DFT results

Cu replacing Si at the Σ11 (113)[1$\bar{1}$0] STGB in fluorite-structure NiSi$_2$, substituting on the most compressed Si site, one solute atom per 0.72 nm² / r²SCAN (remark: not checked against measurements) / E$_{seg}$ relative to a substitutional site in bulk NiSi$_2$ (negative if bound) 0.53 eV